Simulation summary

According to DFT-r2SCAN, the (211) surface plane of tetragonal Si2 Zr3 (#127) has a specific surface energy of 2.0 J m⁻².
At the DFT-r2SCAN level, the (231) surface plane of orthorhombic B6 La1 Lu1 W1 (#55) shows a specific surface energy of 2.1 J m⁻².
According to r2SCAN+rVV10, the (001) surface plane of monoclinic As1 Ru1 Se1 (#14) has a specific surface energy of 1.4 J m⁻².
At the r2SCAN+rVV10 level, the (100) surface plane of triclinic F24 H4 N1 Rh1 Zn4 Zr3 (#1) (remark: may be polar) shows a specific surface energy of 0.5 J m⁻².